## LaPTe (space group Pnma, no. 62)
HSE results
theoretical lowest direct bandgap: 1.14 eV
theoretical Eg (with SOC): 0.85 eV
theoretical minimum direct band gap with spin-orbit coupling: 0.85 eV

## Ta2O3(SO3)2 (space group P21/c, no. 14)
r²SCAN results
Ta 5d electron count per atom (filled states): 2.3
DOS-weighted average of E − E_VBM over occupied Ta 5d states: -4.61 eV
S 3p electron count per atom (filled states): 2.0
DOS-weighted average of E − E_VBM over occupied S 3p states: -5.32 eV
O 2p electron count per atom (filled states): 4.9
DOS-weighted average of E − E_VBM over occupied O 2p states: -3.51 eV

## Cu2Sb2Se5 (space group C2/m, no. 12)
r2SCAN+rVV10 results
shear elastic modulus: 11.4 GPa
Young modulus: 30.8 GPa
Poisson ratio (ν): 0.35
density ρ: 5.75 g cm⁻³
bulk modulus: 27.7 GPa
universal anisotropy index A^U: 2.7

## Li6PaO6 (space group R-3m, no. 166)
r²SCAN results
colour parameter L*: 28
a* value: 6
b* value: -10
CIELAB chroma: 12